Simulation summary

Formula & Symmetry & System & Theory & Remark & Result & observed \\
\hline
AgInBr4 & P21/c & - & DFT (r2SCAN) & - & crystal density 5.097 g/cm³; avg. NN distance rNN 2.676 angstrom; a-axis lattice constant 7.956 angstrom; unit cell dimension b 6.464 angstrom; c 7.769 angstrom; conventional-cell β 117.8 degrees & - \\
NbZrBa2O6 & P4/mmm & neutral Ba vacancy, 30-atom supercell & PW91 & - & average DOS within approximately ±0.4 eV of the Fermi level 0.089 states/eV per atom & - \\
ZrCuSiAs & P4/nmm & P substituting for As, 1 in 8 & DFT (PBEsol) & - & ΔE_sub -0.48 eV & - \\
MoSeTe & Cm & two-dimensional (2D) nanosheet, 1L nanosheet & r2SCAN+rVV10 & - & cleavage energy Ecl 0.40 J/m2 & - \\
WCu2S2Se2 & Cmm2 & two-dimensional (2D) nanosheet, 1L nanosheet & hybrid DFT (HSE06) & doubtful & EA 4.00 eV & - \\
LiAg2 & P-3m1 & Cd substituting for Li, 1 in 9 & PET-OMat-S (machine-learned potential) & - & ΔE_sub 0.02 eV & - \\
CdSb & Pbca & - & DFT-LDA & - & calculated energy band gap 0.00 eV & band gap = 0.5 eV \\
SnZrSe2Te2 & P2/m & two-dimensional (2D) nanosheet, 1L nanosheet & PBE+D3(BJ) & - & calculated energy band gap 0.00 eV & - \\
(001)-oriented BiPO4 surface & Cmcm & film thickness 10.8 Å & DFT (r2SCAN) & - & IP 7.53 eV & - \\
LaPd2As2 & I4/mmm & (100) surface, 10.6 Å film & DFT (PBE) & doubtful: it includes the strain energy of another functional's geometry & surface energy 0.97 J/m2 & - \\
(100)-oriented ZrGeSb surface & P4/nmm & film thickness 9.5 Å & DFT (PBE) & doubtful & average DOS within approximately ±0.2 eV of the Fermi level 0.571 states/eV per atom & - \\
ordered Hf0.5Ti0.5O2 & I-4m2 & neutral Ti vacancy, 30-atom supercell & DFT (PBE) & - & mean radial shift ⟨Δr⟩ of the defect's first neighbours (negative if inward) 0.193 angstrom; maximum displacement of a host atom from its unrelaxed position 0.381 angstrom & - \\
(010)-oriented ordered Mg0.5Zn0.5O surface & Pmc21 & film thickness 16.8 Å & r2SCAN+rVV10 & - & IP 5.17 eV & - \\
(001)-oriented NaAsF6 surface & Fm-3m & film thickness 12.1 Å & DFT (PBEsol) & - & surface energy 0.08 J/m2 & - \\
(110)-oriented IrRu surface & P4/mmm & film thickness 7.6 Å & DFT (PBEsol) & - & vacuum work function 5.35 eV & - \\
MnPTe3 & - & two-dimensional (2D) nanosheet & DFT-LDA & - & vacuum work function 4.68 eV & - \\